First-principles data

Crystal, System, Functional, Remark, (+1/-1) defect level below the bottom of the conduction band [eV]
fluorine substituting for oxygen in amorphous InGaZnO₄ generated with a cooling rate of 270 K/ps, "O position, pre-defect bond distances (Å): 1.90 (Ga), 1.98 (Zn), 2.05 (Zn), 2.19 (In)", DD-PBE0, a learned potential made the glass; not checked against measurements; one site in one model; includes a lasting rearrangement of the glass, -0.30